DFT results

* Pd2GeSi (P21): PET-OMat-S (machine-learned potential) Voigt–Reuss–Hill shear modulus 21.81 GPa, polycrystalline Young's modulus (Hill) 61.26 GPa, Poisson's ratio (Voigt–Reuss–Hill average) 0.404, v_L (polycrystal) 4.025 km s⁻¹, shear sound speed (polycrystalline) 1.612 km s⁻¹, Debye temperature derived from elastic moduli 218.0 K
* Sr₂HfSnO₆ (P4/mmm): r²SCAN+rVV10 calculated lowest direct band-gap energy E_dir 3.918 eV
* AlB₃As₄ (P6̄m2): DFT (PBE) (remark: doubtful: it includes the strain energy of another functional's geometry) heat of formation 0.7 eV per atom
* Hf5FeSb2 (I4/mcm): DFT (PBE) largest local magnetic moment (spin contribution) 0.000 μB
* CsAu₃AsCl (P3m1): PET-MAD-S 1.6+D3(BJ) (machine-learned potential) (remark: doubtful: it relaxed to a cell whose proportions differ from the given one's by over 8%) Voigt–Reuss–Hill shear modulus 7.73 GPa, polycrystalline Young's modulus (Hill) 20.64 GPa, elastic modulus C11 43.24 GPa, elastic modulus C12 22.06 GPa, elastic modulus C13 15.30 GPa, elastic modulus C33 18.84 GPa
* Hg₃Bi₂ (Pn3̄m): DFT (PBE) density 9.400 g cm⁻³, avg. NN distance r_NN 3.081 Å, lattice constant a 7.116 Å, Bi-site bond length averaged over the 6 nearest neighbours 3.081 Å
* CoNi₄Cu₅ (P6̄m2), under biaxial strain of +3% in the (0001) plane, other dimensions fixed: PET-OMat-S (machine-learned potential) E(ε) − E(0) 24.35 meV/atom, avg. in-plane stress (+ = tension) 10.78 GPa
* TiO2 (Pnma): DFT (PBE) lowest zone-centre optic mode frequency (negative when imaginary) 30.11 cm⁻¹, mean high-frequency relative permittivity 4.351, long-wavelength index of refraction (isotropic average) 2.086 [experimental value: TiO2 (orthorhombic): refractive index = 2.586 (293 K); TiO2 (rutile, P42/mnm): electronic permittivity = 7]
* WMo₃Ru₁₂ (Pmm2), uniaxial strain ∥ [001]: -1%: PET-OMat-S (machine-learned potential) cell volume per atom 14 Å³ per atom
* WMoS₄, atomically thin sheet: DFT (PBEsol) lattice constant a 3.144 Å, unit-cell edge length b 5.445 Å, avg. NN distance r_NN 2.394 Å, z_max − z_min of the atomic positions 3.127 Å, d_min(W–first shell) 2.392 Å, maximum first-shell bond length around tungsten 2.398 Å
* In2Ga2N3As (P3m1), at 3 GPa: r²SCAN+D3(BJ) (remark: doubtful: the k-mesh, or the interpolation on it, may be too coarse) DOS near E_F (about ±0.2 eV) 0.169 states/eV per atom
* 10H-ZnS (P63mc), +2.4% uniaxial strain along [0001]: DFT-LDA calculated lowest direct band-gap energy E_dir 1.908 eV [experimental value: unstrained ZnS (cubic, F-43m): band gap = 3.68 eV (298 K)]